DFT results

Ca(VxCr1−x)2O4 (x = 0.75) in P2_1/c, No. 14, random-alloy phase by r²SCAN+U => ΔH_mix 0.9 meV atom⁻¹, interaction parameter Ω 0.017 eV per shared site, density 4.66 g/cm^3, (V − V_Vegard)/V_Vegard 0.0 %